Simulation summary

Formula & System & Method & Remark & Harmonic frequency [1/cm] \\
\hline
amorphous InGaZnO₄ with a surface OH density of 6.9 nm⁻² & band of the rock of CH3 bonded to Si (the 3rd highest in wavenumber of 3 such; one mode per cell) at the reacting site after the step O-H* + SiMe3(NMe2) → O-SiMe3* + HNMe2, cell area 1.2 nm² & GGA-PBEsol & such values missed their lab check in r2SCAN+rVV10; one small patch, and a learned potential made the glass; the product may have lower forms & 632 \\